Calculated properties

crystal, symmetry, system, functional, remark, mean electron effective mass [electron masses]
CS2, "Pnma, No. 62", -, rVV10, doubtful, 1.30
C14H4Br10, P-1, at 2 GPa, rVV10, -, 0.60
MgCN2, "R-3m, No. 166", biaxially strained by -1% in the (11-20) plane, SCAN+rVV10, doubtful, 0.93
C2Cl3N, Cmc21, at 3 GPa, r2SCAN+D3(BJ), doubtful, 1.73